With r2SCAN, against HSE06's band edges, we obtain for Ge-site Al in olivine-type GeMg₂S₄ an acceptor ionization energy of 0.73 eV and an ionization energy of the deepest defect level, measured from the nearer band edge of 0.73 eV. With a hydrogen-like model (on r2SCAN's band mass), we obtain for P-site Ge in Cu₃PS₂Se₂ [Pmn2₁, No. 31] (remark: a hydrogen-like estimate) an acceptor ionization energy of 0.06 eV and an ionization energy of the deepest defect level, measured from the nearer band edge of 0.06 eV.